Task: estimate the r2SCAN+SOC result for electron transport in ZnCd2Hg2Se5 (space group I-4m2, No. 119) (remark: The undoped crystal's own electrons and holes change the coefficient by 10 μV/K or more up to 10¹⁸ per cm³ at 600 K and up to 10¹⁸ at 900 K, and the second set's often at heavier doping and lower temperature too. Those values hang on the gap, and on giving electrons and holes the same relaxation time. r2SCAN usually makes a gap too narrow. HSE06 gives these bands a gap of 0.68 eV).
Answer: 300 K Seebeck coefficient when doped to 1e+18 carriers per cubic centimeter -128 μV K⁻¹ and 300 K Seebeck coefficient when doped to 1e+19 carriers per cubic centimeter -45 μV K⁻¹

Task: estimate the r2SCAN+SOC result for holes in CuBi5S8 (space group C2, No. 5) (remark: The undoped crystal's own electrons and holes change the coefficient by 10 μV/K or more up to 10²⁰ per cm³ at 300 K, up to 10²⁰ at 600 K and up to 10²¹ at 900 K, and the second set's often at heavier doping and lower temperature too. Those values, of which some even have their sign reversed, hang on the overlap, and on giving electrons and holes the same relaxation time. r2SCAN can close a real gap. HSE06 gives these bands a gap of 0.32 eV).
Answer: 300 K Seebeck coefficient when doped to 1e+18 carriers per cubic centimeter -20 μV K⁻¹, 300 K Seebeck coefficient when doped to 1e+19 carriers per cubic centimeter 11 μV K⁻¹, 300 K Seebeck coefficient when doped to 1e+20 carriers per cubic centimeter 121 μV K⁻¹ and 300 K Seebeck coefficient when doped to 1e+21 carriers per cubic centimeter 39 μV K⁻¹